Calculated properties

Crystal & Space group & Case & Functional & Formation enthalpy [eV per atom] \\
\hline
Na2OsO4 & P-62m & - & DFT-r2SCAN & -1.52 \\
Zn0.625Cd0.375Te & P63mc & random alloy & r2SCAN+rVV10 & -0.51 \\